Computed values

Formula; Space group; Case; Method; Remark; Result
dissociation of adsorbed SiH2Cl2 into adsorbed SiH2Cl and Cl on Co(0001); -; -; optB88-vdW//rev-vdW-DF2; "the same calculation in rev-vdW-DF2 missed its lab check; it probably has a faster way to split; only an estimate, as no saddle converged; a reactant or product has no intact minimum"; E_TS − E(gas-phase reactant) -0.37 eV
Ir5Mg2GeB2; P4/mbm; r2SCAN-optimized geometry; LAK + Boltzmann transport with a constant mean free path; "the same calculation in r2SCAN missed its lab check; a component's sign depends on the scattering that is assumed; so anisotropic that a polycrystal's value can lie far from the mean"; "ordinary Hall effect (OHE) coefficient in a weak a-axis magnetic field at 295 K (negative for electrons) 3.85 ×10⁻¹⁰ m³/C; normal Hall coefficient at 295 K in a weak magnetic field parallel to c (negative for n-type conduction) -1.06 ×10⁻¹⁰ m³/C; low-field ordinary Hall constant at 295 K, averaged over field directions (positive if hole-like) 2.21 ×10⁻¹⁰ m³/C"
Sr-substituted polar orthorhombic ZrO2 with Sr on 3.12% of cation sites and 1.56% of the O sites vacant to compensate it; -; (001) film, equibiaxial strain 0%, one SQS realization (Zr31SrO63), lowest unconstrained path found for polarization switching in 32 f.u.; HSE06 on r²SCAN+rVV10 geometries; -; calculated band-gap energy (at the transition state) 5.17 eV
InGaZnO4; P2/m; S on O's site, Ga and Zn ordered in rows, charge +3, spin 1/2, on the O site with 3 In and 1 Zn at a mean 2.12 Å, about C1 symmetry, nucleus: Zn with 3 O at 1.85 to 1.99 Å and 1 S at 2.37 Å, 2.37 Å from the atom with the most spin; DD-PBE0 on HSE06 geometries; this charge is never the stable one; Voronoi atomic spin population ρ 0.035 electrons
H-terminated AlN(0001); -; "reaction GaCl3(g) + H* → GaCl2* + HCl(g) (exchange with a surface group; the molecule's Cl atom bonds to the surface group's H atom, and the rest of the molecule stays on the surface) at a surface Al atom, θ_H = 0.75 ML, cell area 1.00 nm²"; transition-state theory on HSE06-D3(BJ)//r²SCAN+rVV10; not checked against measurements; "log10 of the gas-surface reaction rate in s⁻¹ per free site at a reactant gas pressure of 1 Torr and 1100 °C 4.2; log10 of the gas-surface reaction rate in s⁻¹ per free site at a reactant gas pressure of 1 Torr and 1350 °C 4.0; log10 of the gas-surface reaction rate in s⁻¹ per free site at a reactant gas pressure of 1 Torr and 1600 °C 3.8; common logarithm of the rate constant in s⁻¹ for the adsorbed reactant to cross the barrier at 1100 °C 7.6; common logarithm of the rate constant in s⁻¹ for the adsorbed reactant to cross the barrier at 1350 °C 8.5; common logarithm of the rate constant in s⁻¹ for the adsorbed reactant to cross the barrier at 1600 °C 9.1"
single W atom on freestanding 1H-WS2 monolayer with an S divacancy formed by removing the top and bottom S atoms of one column; -; at the transition state for crossing the sheet; r²SCAN+rVV10; -; deformation energy of the sheet 5.39 eV
Ti; P63/mmc; Co impurity; optB86b-vdW on r²SCAN geometries; "the same calculation in r2SCAN missed its lab check; this route is in doubt"; activation energy for interstitial diffusion at equilibrium, referenced to the most stable site 0.79 eV
C-doped polar orthorhombic HfO2 (Pca2₁) with C on 3.12% of cation sites; -; zero stress, one Hf31CO64 special quasirandom structure (SQS); HSE06 on r²SCAN+rVV10 geometries; not checked against measurements; calculated band-gap energy (counting any defect levels) 5.54 eV
beta-Ga2O3; C2/m; F on O's site, threefold (two octahedral Ga neighbors) O site, charge +1, no free-carrier scattering, 1e20 defects/cm³; PBEsol (partly with r²SCAN force constants) + T-matrix and Boltzmann transport; "the same calculation in r2SCAN missed its lab check on dopants that give free carriers; the defect's scattering is probably a little low"; "mean phonon relaxation rate due to defect scattering at 1.5 THz 0.62 ns⁻¹; mean phonon relaxation rate due to defect scattering at 2 THz 2.7 ns⁻¹; mean phonon relaxation rate due to defect scattering at 3 THz 18 ns⁻¹; mean phonon relaxation rate due to defect scattering at 4 THz 29 ns⁻¹; mean phonon relaxation rate due to defect scattering at 6 THz 51 ns⁻¹"
TaN; P-6m2; vacancy-mediated Co diffusion, on the N sublattice, in a pair with one N vacancy; RPBE on r²SCAN geometries; "the same calculation in r2SCAN missed its lab check; a lower path may be missing"; activation energy for diffusion with a frozen-in vacancy concentration 1.92 eV
*SiBr2N(CH3)2 → *N(CH3)2 + *SiBr2 on the Si-terminated (112) facet of tetragonal-phase MoSi2; -; -; harmonic transition-state theory on rev-vdW-DF2; this method missed its lab check on barriers; "log10 of the forward rate coefficient in s⁻¹ at 200 °C 10.4; log10 of the forward rate coefficient in s⁻¹ at 300 °C 10.9; log10 of the forward rate coefficient in s⁻¹ at 400 °C 11.3; log₁₀(k_−1/s⁻¹), reverse step, per site with θ = 1 for each reacting adsorbate, T = 300 °C 10.4"
Ru; P63/mmc; in shear on (11-22) along [11-2-3], other stresses relaxed; r2SCAN meta-GGA; -; "true shear stress at a shear strain of 19.2% 23.2 GPa; true shear stress at a shear strain of 21% 21.2 GPa"
Si; -; substitutional B paired with Fe in an interstitial position (B_{Si}–Fe_{i}), charge +1, spin 2, about Cs symmetry, nucleus: Si with 1 B at 2.17 Å, 3 Si at 2.37 to 2.47 Å and 1 Fe at 2.54 Å, 2.54 Å from the atom with the most spin, mean of 2 alike; PBEsol on HSE06 geometries; -; Voronoi atomic spin population ρ 0.042 electrons
an isolated pair of neutral Si and Ga atoms; -; lowest electronic state found, classical scattering by the repulsive part of the potential, by centre-of-mass energy; scalar-relativistic Hartree-Fock; not checked against measurements; "diffusion cross section at 100 eV 3.11 Å²; diffusion cross section at 300 eV 1.81 Å²; diffusion cross section at 1000 eV 0.923 Å²; diffusion cross section at 3000 eV 0.427 Å²"
AlClF2 surface species on an Al3Ti(110) slab with aluminum termination; -; -; RPBE//rev-vdW-DF2; the same calculation in rev-vdW-DF2 missed its lab check on binding energies; "ΔG_ads (harmonic approximation, 200 °C, 10 Pa) -0.21 eV; ΔG_ads (harmonic approximation, 300 °C, 10 Pa) 0.05 eV; ΔG_ads (harmonic approximation, 400 °C, 10 Pa) 0.31 eV"
reaction NbCl5(g) + 13/4 SiH4(g) → NbSi2(s) + 5/4 SiCl4(g) + 13/2 H2(g), per NbCl5 consumed; -; -; optB88-vdW//rev-vdW-DF2; this method missed its lab check, putting depositions too far uphill; "electronic contribution to the reaction energy -1.82 eV; Δ_rG at 200 °C, p_i = 1 bar for every gas -3.55 eV; Δ_rG at 300 °C, p_i = 1 bar for every gas -3.86 eV; Δ_rG at 400 °C, p_i = 1 bar for every gas -4.20 eV"
the gas-phase dissociation WO → W + O; -; -; CCSD(T)//ωB97X-D3(BJ); "not checked against measurements; some of this molecule's thresholds have a large triples correction; includes a large, rough spin-orbit shift; a ground state's spin is unsure"; bond dissociation energy D_0 7.41 eV
dissociation of adsorbed CHCF into adsorbed CCF and H on Ir(111); -; -; harmonic transition-state theory on rev-vdW-DF2; this method missed its lab check on barriers; "log10 of the forward rate coefficient in s⁻¹ at 200 °C -1.0; log10 of the forward rate coefficient in s⁻¹ at 300 °C 1.5; log10 of the forward rate coefficient in s⁻¹ at 400 °C 3.3; log₁₀(k_−1/s⁻¹), reverse step, per site with θ = 1 for each reacting adsorbate, T = 300 °C 6.8; log10 of the reactive sticking probability at 300 °C 0.0"
intralayer interstitial C in free-standing monolayer WS2 (2H phase); -; -; rev-vdW-DF2; "the same atoms are lower as another defect; not checked against measurements"; formation energy when neutral (from graphite) 4.77 eV
dissociation of IrOF2 into IrF2 and O in the gas phase; -; -; PBE0-D3(BJ)//ωB97X-D3(BJ); "not checked against measurements; includes a large, rough spin-orbit shift"; bond dissociation energy D_0 4.11 eV
amorphous mixed oxide of indium, gallium and zinc in the atomic proportions 1:1:2; -; "H atom (neighbours Ga at 1.61 Å (which has 3 O); nearest O at 2.63 and 2.90 Å) at an O vacancy holding one H (charge 0; as H on metal; the missing O was bonded to 1 In, 1 Ga and 2 Zn; nearest metals Ga at 1.8 Å, Zn at 2.3 Å, In at 2.5 Å, Zn at 2.5 Å and Ga at 3.4 Å)"; r2SCAN meta-GGA; "a learned potential made the glass; this form is never the stable one in HSE06"; s-orbital spin population in the atom's PAW sphere 0.011 electrons
amorphous mixed oxide of indium, gallium and zinc in the atomic proportions 1:2:1; -; "O atom (bonded to 2 Ga and 1 Zn; 2.59 Å from the defect) at an O vacancy (charge +2; the missing O was bonded to 2 Ga and 1 Zn; nearest metals Zn at 2.1 Å, Ga at 2.7 Å, Ga at 2.9 Å, Ga at 3.3 Å and Ga at 3.3 Å)"; HSE06 on r²SCAN geometries; "such values missed their lab check; a learned potential made the glass; includes a lasting rearrangement of the glass"; oxygen-17 quadrupolar coupling C_Q 4.87 MHz
wurtzite GaN co-doped with Zn (25% of cation sites) and Si (25% of cation sites); -; zero stress, one Ga24Zn12Si12N48 special quasirandom structure (SQS); r²SCAN+rVV10; -; "CN_eff(Ga) 3.9; average bond distance of Ga to its bonded neighbors 1.933 Å; CN_eff(Zn) 3.9; average bond distance of Zn to its bonded neighbors 2.007 Å; CN_eff(Si) 3.8; average bond distance of Si to its bonded neighbors 1.761 Å"
zinc-blende InP; F-43m; interstitial Zn; r²SCAN+rVV10; a lower state may be missing; "unpaired electron number in the q = +2 state 0.0; unpaired electron number in the q = +1 state 1"
gas-phase dissociative ionization e⁻ + GaEt → Ga + C2H5⁺ + 2 e⁻; -; -; r²SCAN-D4//ωB97X-D3(BJ); not checked against measurements; thermodynamic energy threshold E_thr at 0 K 10.49 eV
4-layer stack of H-MoTe2 in AbA BcB CaC AcA stacking; -; sites labeled bottom to top, uppercase for anions and lowercase for cations; rev-vdW-DF2 with spin-orbit coupling; not checked against measurements; "E_v(K) vs. top-surface vacuum level -4.960 eV; layer-resolved VBM weight (layer 1, numbered bottom to top) 0.00 %; layer-resolved VBM weight (layer 2, numbered bottom to top) 0.00 %; layer-resolved VBM weight (layer 3, numbered bottom to top) 8 %; layer-resolved VBM weight (layer 4, numbered bottom to top) 92 %; conduction band minimum at 0.60 of the way along Γ–K relative to the top vacuum level -4.179 eV"
oxygen-deficient ferroelectric o-phase ZrO2 (Pca2_1), uncompensated, O-site vacancy fraction 1.56%; -; stress-free Zr32O63 supercell, uniform polarization switching with interchange of the polar and nonpolar layers; r2SCAN meta-GGA; "the same calculation in r2SCAN+rVV10 missed its lab check; real films switch at far lower fields"; "intrinsic coercive field from the maximum slope of the switching path, forward 10.6 MV/cm; ideal coercive field from the steepest point of the switching energy profile, backward 8.2 MV/cm"
gas-phase dissociative ionization e⁻ + GeMe3(O2CH) → GeMe2(O2CH) + CH3⁺ + 2 e⁻; -; -; ωB97M-V//ωB97X-D3(BJ); not checked against measurements; thermodynamic energy threshold E_thr at 0 K 13.22 eV
Al(C2H5)3* → Al(C2H5)2* + C2H5* on Al-terminated γ-TiAl(110); -; -; harmonic transition-state theory on RPBE//rev-vdW-DF2; "it probably has a faster way to split; a reactant or product has no intact minimum"; log10 of the reactive sticking probability at 300 °C -7.8
Pb-substituted polar orthorhombic Hf0.5Zr0.5O2 with Pb on 9.38% of cation sites and 4.69% of the O sites vacant to compensate it; -; zero stress, one Zr15Hf14Pb3O61 special quasirandom structure (SQS); r²SCAN+rVV10; -; "mean static dielectric constant at fixed strain 25.3; static dielectric constant along the long a axis at fixed strain 22.3; static dielectric constant along b at fixed strain 24.4; static dielectric constant along the polar c axis at fixed strain 29.1"
Si- and Ti-codoped o-HfO2 (Pca2₁), Si at 3.12% and Ti at 3.12% of the cation sublattice; -; zero stress, one Hf30SiTiO64 special quasirandom structure (SQS); r2SCAN meta-GGA; not checked against measurements; "VRH bulk modulus 182 GPa; Hill average of the shear modulus, μ_H 99 GPa"
GaAs; F-43m; S_As at the Ga core of the 30° Shockley partial dislocation, Burgers vector 1/6⟨112⟩, line along ⟨110⟩, glide plane (111), core structure: glide set, with its core atoms paired along the line, one defect per 16.0 Å of line; HSE06 on r²SCAN geometries; not checked against measurements; "thermodynamically stable defect charge state at the core, midgap Fermi level 1 e; lowest-formation-energy charge state in the bulk crystal, E_F at midgap 1 e"